DFT results

According to r2SCAN+U, NiMnO2(OH) [Cmc21] has a formation enthalpy of -1.55 eV/atom.
At the r2SCAN+U+rVV10 level, VTiKBr6 [C2/c, no. 15] shows a formation enthalpy of -1.46 eV/atom.
According to DFT (r2SCAN), Ca3Ni4Ge4 [Immm] has a formation enthalpy of -0.55 eV/atom.
According to r2SCAN+rVV10, Ca3SrN [P2_1/c, no. 14] has a formation enthalpy of -0.48 eV/atom.
At the r2SCAN+rVV10 level, PdLa2As [Cmcm, no. 63] shows a formation enthalpy of -1.27 eV/atom.
At the DFT (r2SCAN) level, Ga2Cu2CaSr [P-3m1, no. 164] shows a formation enthalpy of -0.31 eV/atom.
According to DFT (r2SCAN), Ga8NiMg2 [P4/mmm, no. 123] has a formation enthalpy of -0.11 eV/atom.
At the DFT (r2SCAN) level, CsNa(ClO3)2 [C2/c] shows a formation enthalpy of -0.75 eV/atom.
At the DFT (r2SCAN) level, GaCu2Se2S [Cc, no. 9] shows a formation enthalpy of -0.50 eV/atom.
At the DFT (r2SCAN) level, Mg3Zn2Ga [P4/mmm] shows a formation enthalpy of -0.08 eV/atom.
At the DFT (r2SCAN) level, Zr4InN2S [P-6m2, no. 187] shows a formation enthalpy of -1.52 eV/atom.
At the r2SCAN+U level, FeMn3Ca2Sr2O12 [Pm, no. 6] shows a formation enthalpy of -2.43 eV/atom.
According to r2SCAN+rVV10, Ta3Te2Se4 [P-6m2, no. 187] has a formation enthalpy of -0.73 eV/atom.
According to DFT (r2SCAN), GdNa9Ge4S12 [C2, no. 5] has a formation enthalpy of -1.21 eV/atom.
According to r2SCAN+rVV10, Sn2Ba3P4 [C2/c, no. 15] has a formation enthalpy of -0.87 eV/atom.
According to r2SCAN+rVV10, PtRbCsS2 [Imm2, no. 44] has a formation enthalpy of -1.10 eV/atom.
According to r2SCAN+rVV10, C8H3Cl2FN2 [P2_1/c, no. 14] has a formation enthalpy of -0.15 eV/atom.
At the DFT (r2SCAN) level, Al3SmPb2O8 [Pn-3m, no. 224] shows a formation enthalpy of -2.81 eV/atom.
At the DFT (r2SCAN) level, In3AuTi12 [P4/mmm, no. 123] shows a formation enthalpy of -0.21 eV/atom.
At the DFT (r2SCAN) level, MoPaK2O6 [I4/mmm, no. 139] shows a formation enthalpy of -2.74 eV/atom.
According to DFT (r2SCAN), Sr6CdSnB6O18 [R-3, no. 148] has a formation enthalpy of -2.82 eV/atom.
At the r2SCAN+rVV10 level, C12H12Cl4N2O2Pu [P-1, no. 2] shows a formation enthalpy of -0.48 eV/atom.
According to DFT (r2SCAN), Pt7Nb [C2/m, no. 12] has a formation enthalpy of -0.41 eV/atom.
According to DFT (r2SCAN), Ni20Ti3B6 [Fm-3m, no. 225] has a formation enthalpy of -0.43 eV/atom.
According to DFT (r2SCAN), NpPaO6 [I4/mmm, no. 139] has a formation enthalpy of -3.08 eV/atom.
According to DFT (r2SCAN), ZnAuTi2 [Pmmm, no. 47] has a formation enthalpy of -0.36 eV/atom.
According to DFT (r2SCAN), Ni4V2HfAs4 [Pm, no. 6] has a formation enthalpy of -0.58 eV/atom.
According to r2SCAN+rVV10, V2OF8 [P2/c] has a formation enthalpy of -2.90 eV/atom.
According to DFT (r2SCAN), MgSc3O [Cmmm, no. 65] has a formation enthalpy of -1.31 eV/atom.
At the DFT (r2SCAN) level, Cr2Ca2N3 [C2/m, no. 12] shows a formation enthalpy of -0.89 eV/atom.
According to DFT (r2SCAN), ScAuO2 [P6_3/mmc, no. 194] has a formation enthalpy of -2.43 eV/atom.
According to DFT (r2SCAN), Cr2ScGeS6 [R3, no. 146] has a formation enthalpy of -1.05 eV/atom.